r2SCAN+rVV10 gives a free-standing (001) film of 6 cation layers cut from tetragonal (P42/nmc) Hf0.5Zr0.5O2 (indexed on a 3.6 × 3.6 × 5.2 Å cell, Hf and Zr in alternate planes, at -1.5% biaxial strain, bare) (remark: not checked against measurements) an in-plane normal stress of the equally strained bulk along the 4.99 Å lattice vector (positive in tension) of -9.58 GPa, a bulk stress σ_yy at the same strain (y in-plane and perpendicular to the 4.99 Å cell edge, tension positive) of -9.56 GPa, a magnitude of σ_xy in the identically strained bulk (x along the 4.99 Å cell edge, y in-plane) of 0.04 GPa, a surface stress f_xx (x along the 4.99 Å cell edge, tensile > 0) of 2.97 N/m, a surface stress perpendicular to the 4.99 Å cell edge (tensile positive) of 3.04 N/m and an absolute off-diagonal component of the surface stress tensor, with one axis along the 4.99 Å cell edge of 5.94 N/m.